| compound | symmetry | case | functional | remark | CBM effective mass [m_e] |
|---|---|---|---|---|---|
| AsInS3Se | P1 | on the lattice of InPS3Se | mTASK | - | 0.86 |
| Ga8Se3Te5 | Pm | Pm order with 36% unlike pairs | PBEsol+D3(BJ) | - | 0.14 |
| N2Se2Sr5 | C2/m | at 6 GPa | DFT-LDA | - | 0.23 |
| INiO6Rb | P312 | at 3 GPa | GGA-PBEsol | - | 2.59 |
| Hg2S5Se2Zn5 | R3m | -0.8% biaxial strain in the (0001) plane | r²SCAN | - | 0.13 |
| C2H8IN | C2/m | - | rVV10 | - | 0.80 |
| Li2GeBr4 | I4/mmm | - | r²SCAN | - | 0.18 |
| Se5Ta2 | Pmmn | - | rVV10 | - | 0.62 |
| chalcopyrite cadmium silicon diarsenide | - | -2% uniaxial strain along [001] | r²SCAN | - | 0.08 |
| NaZnAsO4 | I-4 | - | HSE | - | 0.44 |
| Bi3IO4 | P4/mmm | - | LAK | - | 0.26 |
| Br2O6Sr | C2/c | - | GGA-PBEsol | doubtful: two programs disagree under PBEsol | 1.15 |